Simulation summary

PBEsol ΔSCF on r2SCAN+rVV10 geometries run on bare θ-TaN(0001), ending in Ta, C atom (in C4H12NSi; bonded to 3 H and N; C-N 1.47 Å) of reacted SiMe2(NMe2)2 (split into C4H12NSi (on Ta) and C2H6N (on Ta)), coverage 1.12 per nm² (remark: not checked against measurements; the surface is metastable, as it has a lower form; other products may be lower) finished: C 1s CLS (reference: C bonded to 3 H and N in gaseous BDMADMS, adsorbate-free surface WF added) = -0.33 eV
r2SCAN run on In-Ga-Zn oxide (amorphous, 10:1:1 metal atomic ratio), O atom (bonded to 4 In; 3.02 Å from the defect) at interstitial H (charge -1; as a hydroxyl; nearest metals In at 2.6 Å, In at 2.6 Å, In at 2.7 Å, In at 2.8 Å and In at 3.1 Å) (remark: such values missed their lab check; a learned potential made the glass; it may ionize in a larger cell; metals trap two of the electrons, and in HSE06 such forms are almost never as stable as charge +1; the sign means little, as η is near 1) finished: ¹⁷O quadrupole coupling constant (C_Q) = 1.79 MHz, electric field gradient asymmetry parameter = 0.94
HSE06 ΔSCF on r2SCAN+rVV10 geometries run on aminated monoclinic HfO2(001) (bridging NH2: 3.8 nm⁻², bridging OH: 3.8 nm⁻²), C atom (in CHO2; bonded to H and 2 O) of reacted HCOOH (split into CHO2 (on Hf) and H (on N)), adsorbed at a surface density of 0.95 × 10¹⁴ per cm² (remark: not checked against measurements; the surface is metastable, as it has a lower form; other products may be lower; less sure, as electrons probably drifted into a level that the hole pulls down) finished: EB(C 1s) − EB(C 1s of gaseous HCOOH, site bonded to H and 2 O) = -2.01 eV
DD-r2SCAN run on rutile SnO2 [P42/mnm, no. 136], indium-for-tin substitution, net spin moment: 2 μB for charge +1, 1 μB for charge 0 (remark: from an extrapolated curve; such barriers missed their lab check, and real ones can be far lower) finished: classical electron trapping barrier from configuration-coordinate potential energy curves, defect charge +1 before capture = 0.50 eV, Marcus barrier for electron capture in charge state +1 = 0.57 eV, Eb,p (classical, CC diagram, q = 0 before capture) = 0.02 eV, non-radiative hole-capture barrier by Marcus theory, starting from charge state 0 = 0.03 eV
HSE06 run on BN [F-43m], Mg on B's site next to a vacancy of B, charge -1, spin 1/2, about C1 symmetry, nucleus: N with 4 B at 1.56 to 1.58 Å, 2.43 Å from the atom with the most spin (remark: the ground state is unsure) finished: ¹⁴N isotropic hyperfine coupling constant = 7.58 MHz, nitrogen-14 anisotropic hyperfine parameter (A∥ − a)/2 = 2.72 MHz, ¹⁴N quadrupole coupling constant e²qQ/h = 0.21 MHz, asymmetry parameter η = 0.17, site spin magnetisation (Voronoi-cell integration) = 0.042 electrons, s contribution to the site's PAW-sphere spin magnetisation = 0.003 electrons
r2SCAN run on In-Ga-Zn oxide (amorphous, 1:1:2 metal atomic ratio), O atom (bonded to 1 In, 1 Ga and 2 Zn; 2.87 Å from the defect) at an O vacancy (charge 0; the missing O was bonded to 2 In and 2 Zn; nearest metals Zn at 1.6 Å, In at 1.9 Å, In at 2.4 Å, Zn at 2.6 Å and Ga at 3.3 Å) (remark: such values missed their lab check; a learned potential made the glass) finished: ¹⁷O quadrupole coupling constant (C_Q) = -1.80 MHz, electric field gradient asymmetry parameter = 0.48
r2SCAN on r2SCAN+rVV10 geometries run on AlN(10-10), with one OH on each top Al and one H on each top N, surface O atom (bonded to H and Al, and to Si of the adsorbate; donating an H bond to O; level with the adsorbate-free surface's top heavy atom; one of 2 alike) beside intact adsorbed SiCl4, coverage 1.08 per nm² (remark: the surface is metastable, as it has a lower form; at best metastable, as a reacted form is lower) finished: ground-state Bader charge of O = -1.54 e, atoms-in-molecules (AIM) charge on O with the core vacancy present and its charge counted = -0.95 e
PBEsol run on (Ca, Nb):HfO2, antipolar orthorhombic Pbca, Ca/(all cations) = 6.25%, Nb/(all cations) = 12.5%, fully relaxed, single Hf26Nb4Ca2O64 SQS (remark: not checked against measurements) finished: smallest pseudocubic lattice constant = 4.989 Å, intermediate pseudocubic lattice parameter = 5.052 Å, maximum pseudocubic lattice parameter = 5.220 Å
r2SCAN run on Mn substituting for Al at the coincidence interface of RhAl(110) with O-terminated α-quartz SiO2(0001), most stable site, one solute atom per 1.25 nm², matched at 10:6 surface cells, rotated by 0°, SiO2 strained by 0.9% and -1.1% (remark: an idealized interface, with no sites tried inside the SiO2; the partner has distorted) finished: r_min(Mn–O) measured from the solute = 2.03 Å, r_min(Mn–Rh) measured from the solute = 2.58 Å, Bader charge of the Mn solute = 1.00 e, Hirshfeld spin moment of the Mn solute = 3.98 μ_B, V_Voronoi of the Mn solute = 14.4 Å^3
PBE0-D3(BJ)//ωB97X-D3(BJ) run on the reactant complex of the gas-phase oxidative addition RhCl3 + Cl2 → RhCl5, singlet (remark: not checked against measurements; a ground state's spin is unsure) finished: enthalpy relative to the separated reactants at 298 K = -42.4 kJ mol⁻¹
HSE06 run on near-interface O vacancy in Si2N2O/Si(001), d = 1.8 Å into a-Si2N2O from interface 2, 2 Si nearest neighbors, EF − EV(Si) = 0, O2-molecule chemical potential (remark: one site in one model; the defect moves or rebonds away from this site; not checked against measurements) finished: defect formation energy in charge state 0 = 4.84 eV
LAK with a full core hole on r2SCAN geometries run on In-Ga-Zn oxide (amorphous, 1:4:1 metal atomic ratio), O atom (neighbours Ga at 1.79 Å (which has 4 O), Ga at 1.95 Å (5 O), Zn at 1.97 Å (4 O)), quenched, defect-free, sample ID 6, 1 eV broadening applied, energy calibrant: measured ZnO peak (remark: such values missed their lab check; a learned potential made the glass) finished: photon energy of the 5th of 5 absorption maxima at the oxygen K edge = 542.3 eV
ωB97M-V/SMD//B3LYP-D4 with no outer waters run on aqueous [Ru(CH2N5)(OH)(H2O)4], octahedral, singlet, ligand bound by 1 ring N; ligand, in any protonation state: 5-aminotetrazolate finished: IAO charge on Ru = 0.85 e, intrinsic atomic orbital charge on the 5-aminotetrazolate ligand = -0.67 e, average net charge per water ligand from IAO population analysis = 0.13 e, IAO charge on the hydroxide ligand = -0.69 e, IAO partial charge of the most positively charged hydrogen atom = 0.430 e
optB88-vdW//rev-vdW-DF2 run on CO2* → CO* + O* on a RuSi(110) slab (CsCl type, Ru/Si-terminated) with a preadsorbed O coverage of 12.3 nm⁻², in-plane cell area 0.97 nm² (remark: not checked against measurements; the surface itself rearranges; the layer rearranges into a lower form than its reference; the layer rearranges into a higher form than its reference, and a lower one may exist; the layer has a lower arrangement that the search missed; the search may have missed a lower arrangement of the layer; may include a further rebuilding of the surface) finished: ΔrE for separately adsorbed species = -0.43 eV
r2SCAN run on Ir interstitial in a-Zr2Al2O7, q = 0, ensemble mean over amorphous models, lowest-energy site in each (remark: a learned potential made the glass) finished: Bader charge on the Ir atom = -0.04 e, total spin magnetic moment = 1 μ_B
HSE06 run on interstitial H near the interface of SiO2 on Ge(001), 0.4 Å into the amorphous SiO2 from interface 2, bonded to 1 O at charge +1, bonded to 1 O at charge -1 (remark: one site in one model; includes a wider rearrangement of the stack; its rebonding leaves an atom further out short of a bond; the H stays a proton, with its electrons on the stack's own atoms; its depth differs with its charge; this method missed its lab check) finished: +1/-1 trap level above the germanium valence band edge = 0.52 eV, E_CBM(Ge) − ε(+1/-1) = 0.15 eV, ε(+1/-1) − E_VBM, a-SiO2 = 4.27 eV, thermodynamic transition level (+1/-1), energy below the conduction band minimum of amorphous SiO2 = 3.20 eV
a collision-limit estimate on ωB97M-V//PBE0-D3(BJ) run on gas-phase reaction Zr(tBu)(OMe)3 → Zr(OMe)3 + tBu (remark: not checked against measurements) finished: log10 of the upper-bound first-order rate constant (s⁻¹) in the high-pressure limit at 300 °C = -2.6, log10 of the upper-bound first-order rate constant (s⁻¹) in the high-pressure limit at 400 °C = 0.8
r2SCAN ΔSCF on r2SCAN+rVV10 geometries run on Si(100)-(2×1) with the dangling bond of every dimer atom saturated by one H, F atom (in C4F5; bonded to C; F-C 1.36 Å) of reacted hexafluorobutadiene (split into C4F5 (on Si) and F (on Si)), adsorbed at a surface density of 0.85 × 10¹⁴ per cm² (remark: not checked against measurements; other products may be lower) finished: F 1s binding energy shift with respect to the F–C (1.35 Å) F of the free C4F6 molecule = -1.93 eV, initial-state part of the F 1s shift (relative to F bonded to C in gaseous C4F6, F-C 1.35 Å) = -0.38 eV, final-state (screening) part of the F 1s shift (relative to F bonded to C in gaseous C4F6, F-C 1.35 Å) = -1.55 eV
B3LYP-D4/C-PCM with 12 explicit outer waters run on aqueous [Sn(H3SiO4)2(OH)2(H2O)2], octahedral, singlet, ligand bound by 2 O, protonated at O ×6; ligand, in any protonation state: silicate finished: mean tin–ligand oxygen bond length = 2.040 Å, average tin–hydroxide bond distance = 2.034 Å, d_avg(Sn–OH₂) = 2.191 Å, number of hydrogen bonds donated to outer-sphere water molecules = 9, number of hydrogen bonds accepted from outer-sphere water molecules = 5
r2SCAN+rVV10 with HSE06 band edges run on MgZnSe2 [P-4m2], B on Mg's site, an ordered alloy, in the growth that favours it most, with chemical potentials relative to the elements of -0.15 eV for B and -2.62 eV for Mg (remark: not checked against measurements) finished: E_form at the VBM (q = +1) = -0.24 eV, E_form at the VBM (q = -1) = 5.52 eV, formation energy with the Fermi level at midgap = 1.24 eV
HSE06 run on hexagonal La2O3, zinc-for-lanthanum substitution, charge 0, spin 1/2, about Cs symmetry, nucleus: La with 7 O at 2.34 to 2.79 Å, 2.75 Å from the atom with the most spin, mean of 2 alike (remark: a lower, rearranged state exists) finished: site spin magnetisation (Voronoi-cell integration) = -0.004 electrons, Nd↑ − Nd↓ in the atom's PAW sphere = -0.002 electrons
DD-PBE0 on HSE06 geometries run on baddeleyite (ZrO2), osmium-for-zirconium substitution, charge -1, spin 1/2, about C1 symmetry, nucleus: Zr with 7 O at 2.04 to 2.29 Å, 3.34 Å from the atom with the most spin (remark: not checked against measurements) finished: ⁹¹Zr quadrupole coupling constant CQ = -25.9 MHz
PBEsol on HSE06 geometries run on corundum (Al2O3), ruthenium-for-aluminum substitution, charge 0, spin 1/2, about C3 symmetry, nucleus: O with 4 Al at 1.84 to 1.98 Å, 3.84 Å from the atom with the most spin, mean of 3 alike finished: isotropic ¹⁷O HFCC = -1.49 MHz, A_dip(¹⁷O) (A∥ = A_iso + 2A_dip) = -0.51 MHz, eQV_zz/h at the ¹⁷O nucleus = 2.14 MHz, site spin magnetisation (Voronoi-cell integration) = 0.002 electrons
optB88-vdW//rev-vdW-DF2 run on reaction CH3C(O)CHC(CH2)O* → CH3C(O)CHCCH2* + O* on Si-terminated PtSi(011) (axes b < a < c) precovered with 15.8 Si per nm², in-plane cell area 1.58 nm² (remark: the same calculation in rev-vdW-DF2 missed its lab check on clean surfaces' barriers; the surface itself rearranges; the layer rearranges into a higher form than its reference, and a lower one may exist; the search may have missed a lower arrangement of the layer; the barrier may be too low, as DFT didn't follow the whole path) finished: activation energy from the adsorbed reactant = 0.59 eV, Ea of the reverse step, with the products adsorbed apart as the reference = 1.11 eV